With OFR2, we obtain for Sr₂MoAlO₆ (space group Fm-3m, cubic) a density of states N(E) averaged over approximately EF ± 0.4 eV of 0.310 states/eV per atom, a spin polarisation near the Fermi level of 76.92 % and a highest spin magnetic moment among all atomic sites of 0.827 μ_B.
Calculations on Pd₂AuCu₂ (space group Cmcm, orthorhombic) with vdW-DF3-opt2 yield a density of states N(E) averaged over approximately EF ± 0.4 eV of 0.601 states/eV per atom.
With r2SCAN, we obtain for K at the Rb position in Laves phase RbBi₂ (K doping level: 12.5%) (remark: doubtful: the k-mesh, or the interpolation on it, may be too coarse) a density of states N(E) averaged over approximately EF ± 0.4 eV of 0.282 states/eV per atom.
Calculations on substitutional Al on the Zn site (Al_Zn) (next to 8 Ca) in Ca₆AuZn₅ (space group C2/m, monoclinic) (on 1 of 15 sublattice sites) with HSE06 yield a density of states N(E) averaged over approximately EF ± 0.4 eV of 0.509 states/eV per atom.
With HISS, we obtain for Mg4Ag4Zn7Ga (space group C2) (far pair) a density of states N(E) averaged over approximately EF ± 0.4 eV of 0.240 states/eV per atom.
With HSE06, we obtain for a neutral Mo monovacancy (V_Mo) (next to 2 Mo, 4 Nb and 2 Ta) in TaNb₂Mo₅ (space group I4/mmm, tetragonal) (calculated in a cell of 32 atoms) a density of states N(E) averaged over approximately EF ± 0.4 eV of 0.567 states/eV per atom.
With r2SCAN, we obtain for La₄AsTe₇ (space group P-4m2, tetragonal) (remark: doubtful) a density of states N(E) averaged over approximately EF ± 0.4 eV of 0.196 states/eV per atom.
With PBEsol, we obtain for a neutral Mo monovacancy (V_Mo) (next to 6 Mo and 2 Ti) in TiMo₃ (space group Cmmm, orthorhombic) (calculated in a cell of 36 atoms) a density of states N(E) averaged over approximately EF ± 0.4 eV of 0.935 states/eV per atom.
With r²SCAN+SOC, we obtain for substitutional I on the Te site (I_Te) in Pd₇GaAs₂Te₂ (space group I4/mmm, tetragonal) (on 1 of 4 sublattice sites) a density of states N(E) averaged over approximately EF ± 0.4 eV of 0.349 states/eV per atom.
With AM05, we obtain for Bi substituting for Si in FeSi (space group Pm-3m) (1 in 16) (remark: doubtful: the average over energy may be far from the value at the Fermi level itself, and can even change the other way) a density of states N(E) averaged over approximately EF ± 0.4 eV of 0.654 states/eV per atom.
With r2SCAN, we obtain for Sn3GeC4 (space group Cm) a density of states N(E) averaged over approximately EF ± 0.4 eV of 0.041 states/eV per atom and a formation energy referenced to the Cmmm phases of GeC and SnC of 25.73 meV atom⁻¹.
With HSE06, we obtain for IrRuPt₈Ni₂Si₈ (space group Pm, monoclinic) a density of states N(E) averaged over approximately EF ± 0.4 eV of 0.317 states/eV per atom.
Calculations on substitutional Mn on the Ti site (Mn_Ti) in Hf₂Nb₂TiC₅ (space group R3m, rhombohedral) (on 1 of 4 sublattice sites) with PBEsol yield a density of states N(E) averaged over approximately EF ± 0.4 eV of 0.297 states/eV per atom, a spin polarisation near the Fermi level of -4.35 %, a total magnetization of the cell of 1.8 μ_B and a highest spin magnetic moment among all atomic sites of 2.028 μ_B.
Calculations on WCr4Al (space group F-43m) with HISS yield a density of states N(E) averaged over approximately EF ± 0.4 eV of 0.345 states/eV per atom.
With HISS, we obtain for substitutional Zn on the Si site (Zn_Si) in HfNi₂Si₂ (space group I4/mmm, tetragonal) (on 1 of 10 sublattice sites) a density of states N(E) averaged over approximately EF ± 0.4 eV of 0.375 states/eV per atom.
Calculations on a neutral Ti monovacancy (V_Ti) in ZrTi₃N (space group Pm-3m, cubic) (calculated in a cell of 40 atoms) with PBEsol yield a density of states N(E) averaged over approximately EF ± 0.4 eV of 1.013 states/eV per atom.